Calculated properties

Crystal, Symmetry, Case, Method, Remark, Result
LaHBrI, R3m, at 1.5 GPa, HSE06+D3, -, theoretical band-gap energy 4.32 eV
Sb3 Se2, R-3m, -, WC, -, formation energy per atom -0.14 eV per atom
Al3 As2 Bi1, P3m1, in the Al3As2Sb lattice, HSE06, -, theoretical Eg (direct) 0.791 eV
Hf2Ru intermetallic, P4/mmm, -, MACE-MPA-0 (machine-learned potential), -, volume 18.6 Å³ per atom
Mg2Pt5Cu intermetallic, I4/mmm, -, PET-OMAD-S (machine-learned potential), -, lowest zone-center optical phonon frequency (negative if imaginary) 79.23 1/cm
magnesium mercury tin phosphide (MgHgSn2P4), I-4, "+1.6% [001] uniaxial strain, lateral dimensions fixed", r²SCAN, -, strain energy Es 1.785 meV/atom; tension-positive uniaxial stress 1.405 GPa
Ta5Cr, C2/m, -2% uniaxial strain along [001], r²SCAN, -, longest Ta bond length in the first coordination shell 3.382 Å; strain averaged over the two transverse directions 0.698 %
beryllium cadmium sulfide (BeCd3S4), I-42m, -, PBEsol, -, lowest zone-center optical phonon frequency (negative if imaginary) 61.16 1/cm; ε∞ (isotropic average) 6.160; polarization-averaged long-wavelength refractive index 2.482; birefringence n∥ − n⊥ relative to the optic axis -0.024
ScC3O6H3, R3m, -, PBEsol, without LO-TO splitting, highest phonon wavenumber at q = 0 (without LO–TO splitting) 2961 1/cm
PtCuAg2 intermetallic, P4mm, -, MACE-MPA-0 (machine-learned potential), -, bulk modulus B0 116 GPa
WC-type TaC, P-6m2, +2.25% shear strain between [11-20] and [1-100], PET-OMat-S (machine-learned potential), without LO-TO splitting, highest phonon wavenumber at q = 0 (without LO–TO splitting) 493 1/cm
strontium tantalum oxide (SrTa2O6), C2/m, -, MACE-MPA-0 (machine-learned potential), -, formation energy per atom -3.18 eV per atom
cesium palladium oxide (Cs2PdO2), Cmc21, -, HSE06, -, volume 20.8 Å³ per atom
Hf3ZrSn2, P-4m2, -0.5% biaxial strain in the (001) plane, PBEsol, -, lowest zone-center optical phonon frequency (negative if imaginary) 62.34 1/cm
lithium calcium nitride (LiCaN), P42/mmc, -, PBEsol, -, lowest zone-center optical phonon frequency (negative if imaginary) 180.3 1/cm
Cd2Hg2ZnSe5, R3m, -, Stillinger-Weber (force field), -, shear modulus (VRH average) 24.36 GPa; E_VRH 63.71 GPa; elastic tensor component C11 95.28 GPa; elastic tensor component C12 39.79 GPa; elastic tensor component C13 34.52 GPa; elastic tensor component C33 89.55 GPa